chlorinated monoclinic HfO2(-111), with 2.3 terminal Cl and 6.9 bridging Cl per nm², recoil ejection of O from the surface, kick along the outward normal to the O atom, which has 4 O-Hf bonds to the surface and lies 3.14 Å below the highest atom, 1.31 nm² cell at 0 K
functional: r²SCAN
mean length of its O-Hf bonds to the surface before the kick: 2.20 Å
pre-kick Bader charge of the kicked O: -1.33 e
avg. Bader charge (bonded Hf neighbors, pre-kick): 2.58 e